Simulation summary

[LDA] Ru2CaSO5 (#8) (remark: doubtful: it includes the strain energy of another functional's geometry): energy of mixing from CaRu2O6 and CaRu2S6 in the P-31m structure = 68.25 meV/atom